First-principles data

When GeTi3O8 (R3m) ((0001)-plane biaxial strain: +1.2%) is calculated with PBEsol, the volume per atom is 23.6 Å³/atom.
When Tl2La2Sb2O (Imm2) is calculated with MACE-MPA-0 (machine-learned potential), the compression modulus is 41 GPa.